DFT results

r²SCAN gives MgSe [R3m] an a of 4.216 Å, a cell length c of 30.75 Å, a mass density of 3.261 g/cc, a mean nearest-neighbour distance of 2.574 Å, a distance from selenium to the closest atom in its first coordination shell of 2.572 Å and a d_max from Se to its first coordination shell of 2.582 Å. In the lab, MgSe (cubic) shows a density of 4.2 g/cm³.
r²SCAN gives InGaN2 [P3m1, trigonal] ([0001] axis strained uniaxially by -2%) an a of 3.384 Å, a cell length c of 5.399 Å, a mass density of 6.593 g/cc, a mean nearest-neighbour distance of 1.990 Å, a distance from gallium to the closest atom in its first coordination shell of 1.914 Å and a d_max from Ga to its first coordination shell of 2.031 Å.